Computed values

PBEsol on HSE06 geometries run on monoclinic HfO2, Sr_Hf-Ta_Hf pair, charge -2, spin 1/2, about C1 symmetry, nucleus: Hf with 7 O at 2.07 to 2.26 Å, 3.41 Å from the atom with the most spin (remark: hardly checked against measurements for such a metal; the isotropic part lacks core polarization) finished: Hf-177 isotropic HFCC = 12.5 MHz, ¹⁷⁷Hf dipolar HFC A_dip (A∥ = A_iso + 2A_dip) = 0.51 MHz
r2SCAN on r2SCAN+rVV10 geometries run on pristine Rh(111), C atom (in CO; bonded to O, and to 3 Rh of the surface) of reacted Cr(CO)6 (split into C4CrO4 (on Rh) and 2 × CO (on Rh)), coverage 1.01 per nm² (remark: other products may be lower) finished: atoms-in-molecules (AIM) charge on C in the ground state = 0.79 e, C Bader charge (core-hole state, incl. hole charge) = 0.09 e, increase in the adsorbate's Bader electron population with the core hole (an overestimate of the charge transfer) = 1.17
RPBE on r2SCAN geometries run on Pd2Si (palladium silicide) [P-62m], Pt_Si center, the lowest of the inequivalent sites, rich limits set by the pure elements or spontaneous vacancies, ignoring other compounds (remark: not checked against measurements) finished: heat of solution of bulk platinum at the Pd-rich limit = -0.31 eV, heat of solution of bulk platinum at the Si-rich limit = 1.67 eV
r2SCAN+rVV10//rev-vdW-DF2 run on the reaction CH3CH2OH* → CH3CHOH* + H* on Mo(110) precovered with 4.5 N(CH3)2 per nm², 1.12 nm² cell (remark: the same calculation in rev-vdW-DF2 missed its lab check on clean surfaces' barriers; the layer rearranges into a higher form than its reference, and a lower one may exist) finished: transition-state energy relative to the adsorbed reactant = 0.76 eV, E_a,rev (from separately adsorbed products) = 1.19 eV, transition-state energy relative to the gas-phase reactant = 0.39 eV
LC-ωPBE-D3(BJ)/SMD//B3LYP-D4 run on the aqueous oxidation of the Si-C bond of Si(OH)2F-CH2SiH3 (a cluster model of SiC or SiCO) by peracetic acid, 3 further explicit waters, etchant at 1 mol/L, multistep oxidation (remark: this method missed its lab check; in ωB97M-V/SMD it lies below a neighboring minimum, so is no barrier from that side) finished: free energy of TS1 (Si–O formation with H transfer) relative to the isolated reactants at 25 °C = 60.2 kJ mol⁻¹
rev-vdW-DF2 with HSE06 band edges run on ceria (CeO2), B_i center, with the pure elements as reservoirs (remark: a lower state may be missing; not checked against measurements) finished: E_form (E_F at midgap) = -1.48 eV, most stable charge state with the Fermi level at midgap = 3 e
LAK with a full core hole on r2SCAN geometries run on amorphous indium gallium oxide with an atomic In:Ga ratio of 3:1, O atom (neighbours Ga at 1.93 Å (which has 4 O), In at 2.11 Å (5 O), In at 2.21 Å (6 O), In at 2.24 Å (6 O)), defect-free, quenched sample 5, 1 eV broadening, energy scale calibrated to ZnO's measured peak (remark: such values missed their lab check; a learned potential made the glass) finished: O K-edge XANES onset energy at σ = 0.25 Mb = 532.34 eV, absorption-weighted mean photon energy ⟨E⟩ at the O K edge from 528 to 548 eV = 538.26 eV, photon energy of the 1st of 2 absorption maxima at the oxygen K edge = 533.9 eV, energy position of oxygen K-edge XANES peak 2 of 2 = 538.9 eV
r2SCAN+rVV10 run on bare Al(111) surface, band of the antisymmetric C-H stretch of CH3 bonded to N (4 modes per cell) at the reacting site before the step SiMe3* → SiMe2* + Me* (earlier: SiMe3(NMe2) dissociates at its bond to NMe2), 1.1 nm² cell finished: mean bond length ⟨r⟩ of the stretching bonds = 1.096 Å, Cartesian force constant of the bonded pair projected onto the bond axis = 28.8 eV/Å²
r2SCAN with a full core hole run on amorphous indium zinc oxide with an atomic In:Zn ratio of 1:2, O atom (neighbours Zn at 1.92 Å (which has 4 O), Zn at 1.98 Å (5 O), In at 2.07 Å (6 O)), defect-free, quenched sample 3, 1 eV broadening, energy scale calibrated to ZnO's measured peak (remark: such values missed their lab check; a learned potential made the glass) finished: O K-edge XANES onset energy at σ = 0.25 Mb = 531.65 eV, absorption-weighted mean photon energy ⟨E⟩ at the O K edge from 528 to 548 eV = 538.46 eV, photon energy of the 1st of 3 absorption maxima at the oxygen K edge = 533.5 eV, energy position of oxygen K-edge XANES peak 2 of 3 = 538.8 eV, hν at O K-edge XAS peak 3 of 3 = 544.3 eV
PBE0-D3(BJ)/SMD//B3LYP-D4 with no outer waters run on ligand exchange reaction [CoBr(H2O)5]⁺ + Br⁻ → [CoBr2(H2O)4] + H2O in water (remark: the same calculation in ωB97M-V/SMD missed its lab check; the method's mean absolute error on like measurements is 10.0 log units) finished: log10 K_assoc at T = 25 °C = 4.9
RPBE on r2SCAN geometries run on fluorine-terminated silicon (111) surface with one F on each topmost atom, recoil ejection of Si from the surface, kick along the outward normal to the Si atom, which has 4 Si-Si bonds to the surface and lies 2.36 Å below the highest atom, 1.15 nm² cell at 0 K (remark: the same calculation in r2SCAN missed its lab check on differences between elements' cohesive energies) finished: unrelaxed removal energy of neutral Si (all atoms fixed) = 8.15 eV
HSE run on beta-Si3N4, Pd_Si center, charge -3, spin 1/2, about C1 symmetry, nucleus: N with 3 Si at 1.72 to 1.77 Å, 3.14 Å from the atom with the most spin finished: ¹⁴N isotropic hyperfine coupling constant = 4.79 MHz, dipolar hyperfine coupling T of ¹⁴N (A∥ = A_iso + 2T) = 1.02 MHz, C_Q(¹⁴N) = -2.24 MHz, quadrupole asymmetry parameter = 0.22, Voronoi spin population of the atom = 0.023 electrons, net s-electron spin within the atom's projector augmented-wave sphere = 0.002 electrons
HSE06 on r2SCAN geometries run on amorphous indium gallium oxide with an atomic In:Ga ratio of 1:2, Ga atom (bonded to 4 O; 3.84 Å from the defect) at an O vacancy (charge 0; the missing O was bonded to 3 Ga; nearest metals Ga at 1.5 Å, In at 2.2 Å, Ga at 2.8 Å, Ga at 2.9 Å and Ga at 3.4 Å) (remark: such values missed their lab check; a learned potential made the glass) finished: ⁷¹Ga C_Q = 17.4 MHz
HSE06 on r2SCAN geometries run on amorphous indium zinc oxide with an atomic In:Zn ratio of 1:5, Zn atom (bonded to 4 O; 3.66 Å from the defect) at interstitial H (charge -1; as H on metal; nearest metals Zn at 1.6 Å, In at 1.9 Å, Zn at 2.2 Å, Zn at 3.1 Å and In at 3.2 Å) (remark: such values missed their lab check; a learned potential made the glass; usually not the lowest form at this charge; includes a lasting rearrangement of the glass) finished: ⁶⁷Zn quadrupole coupling C_Q (eQV_zz/h) = 25.5 MHz
r2SCAN+rVV10 run on fluorinated anatase TiO2(101), with 5.2 terminal F and 5.2 bridging F per nm², after adsorbing 3.4 HF per nm², 1.16 nm² cell (remark: a rebuilt layer, which a real surface needn't reach; from a provisional projection) finished: average ICOHP per intact O–Ti backbond prior to modification, for raised surface O coordinated to 2 added H = -3.85 eV, post-modification average ICOHP of the intact back-bonds to Ti from a raised surface O coordinated to 2 added H = -2.90 eV
LAK on r2SCAN geometries run on amorphous phase of In-Ga-Zn-O with 3:2:1 cation stoichiometry, O atom (bonded to 2 In and 1 Zn; 3.11 Å from the defect) at an O vacancy with two H 2.1 and 4.1 Å away (charge +2; as one H on metal and a hydroxyl; the missing O was bonded to 1 In and 2 Ga; the metals nearest to the vacant site are Ga at 2.4 Å, In at 2.5 Å, Ga at 2.6 Å, In at 3.2 Å and In at 3.3 Å) (remark: such values missed their lab check; a learned potential made the glass) finished: ¹⁷O quadrupole coupling constant (C_Q) = 4.79 MHz
r2SCAN ΔSCF on r2SCAN+rVV10 geometries run on bare w-ZnO(10-10), I atom (bonded to 2 Zn of the surface) of reacted SiH2I2 (split into H2ISi (on O and Zn) and I (on Zn)), coverage 0.75 per nm² (remark: not checked against measurements; other products may be lower) finished: I 3d5/2 binding energy shift relative to I bonded to Si in gas-phase SiH2I2 = -1.70 eV, initial-state contribution to the I 3d5/2 core-level shift relative to I bonded to Si in gas-phase SiH2I2 = -0.17 eV, final-state contribution to the I 3d5/2 core-level shift relative to I bonded to Si in gas-phase SiH2I2 = -1.53 eV
r²SCAN run on alpha-Al2O3 [R-3c], C_O-Ca_Al pair, charge +1, atom: Ca with 5 O at 2.11 to 2.54 Å and 1 C at 2.46 Å, part of the defect finished: QTAIM atomic charge of Ca in the ground state = 1.51 e
LAK on r2SCAN geometries run on amorphous phase of In-Ga-Zn-O with 4:1:1 cation stoichiometry, O atom (bonded to 1 In and 2 Ga; 3.21 Å from the defect) at an O vacancy (charge 0; the missing O was bonded to 2 In and 1 Ga; nearest metals In at 1.3 Å, In at 1.9 Å, Ga at 2.6 Å, Zn at 3.1 Å and In at 3.9 Å) (remark: such values missed their lab check; a learned potential made the glass; the sign means little, as η is near 1) finished: ¹⁷O quadrupole coupling constant (C_Q) = 4.61 MHz
rev-vdW-DF2 run on α-cristobalite SiO2(101) with 4.9 single silanols per nm², band of the O-H stretch of hydrogen-bonded OH bonded to Si (the higher in wavenumber of 2 such; one mode per cell) at the reacting site before the step Ta-O-H* + HfCl4 → Ta-O-HfCl3* + HCl (earlier: TaCl5 binds at O-H and loses Cl as HCl, then H2O replaces the grafted group's Cl with OH, releasing HCl (four times)), 1.6 nm² cell (remark: not checked against measurements) finished: IR intensity per cell with the field normal to the surface = 13 km/mol
r2SCAN+rVV10//rev-vdW-DF2 run on reaction Al(N(CH3)2)2I* → Al(N(CH3)2)2* + I* on Al/Cu-terminated θ-CuAl2(101) (remark: the same calculation in rev-vdW-DF2 missed its lab check) finished: transition-state energy relative to the adsorbed reactant = 0.57 eV, transition-state energy relative to the gas-phase reactant = -2.26 eV
optB88-vdW//rev-vdW-DF2 run on SiH2CH3 adsorbed on Si-terminated PtSi(011) (axes b < a < c) precovered with 3.8 CH2CHCH2 per nm², 1.58 nm² cell (remark: the same calculation in rev-vdW-DF2 missed its lab check on clean surfaces) finished: E_f [CH4(g)/SiH4(g)/H2(g) reference] = -0.49 eV, change in adsorption energy relative to the clean surface (positive = weaker binding) = 0.31 eV
r²SCAN run on AlN (aluminum nitride), C_Al center, charge +2, Cs symmetry, local vibrational mode: the 2nd highest of 3 finished: proportion of the vibrational mode's kinetic energy localised on the carbon of the defect = 0.70, highest single-atom kinetic energy fraction of the mode among 3 N neighbors at 1.42 Å from the defect C atom = 0.12, kinetic energy distribution (KED) fraction for the 2nd most contributing of 3 N atoms located 1.42 Å from the defect C = 0.08, mode kinetic energy fraction on N at 1.42 Å from the defect C atom (3rd highest value among 3 such neighbors) = 0.04, angle between the c axis and the displacement of the defect C atom = 78 degrees
rev-vdW-DF2//r2SCAN+rVV10 run on bare Cu(100), reaction NH3 → NH2* + H* (dissociative adsorption), 1.01 nm² cell (remark: r2SCAN+rVV10 missed its lab check on barriers) finished: energy barrier measured from the adsorbed state = 1.43 eV, saddle-point energy relative to the separated reactants = 0.68 eV, reverse barrier = 1.00 eV